{"compound": "Fe5Co3B8", "space_group": "Pm", "system": "neutral Co vacancy (site 2 of 3), 32-atom cell", "method": "vdW-DF-C09", "density of states within about 0.4 eV of the Fermi level [states/eV per atom]": 0.678, "spin polarisation near the Fermi level [%]": -43.01, "net spin moment of the cell [μB]": 10.82, "largest spin moment on one atom [μB]": 1.494}
{"compound": "MnCoZn2", "space_group": "P4mm", "system": "neutral Zn-on-Mn antisite, 32-atom cell", "method": "optPBE-vdW", "density of states within about 0.4 eV of the Fermi level [states/eV per atom]": 0.777, "spin polarisation near the Fermi level [%]": -14.07, "net spin moment of the cell [μB]": 0.675, "largest spin moment on one atom [μB]": 2.887}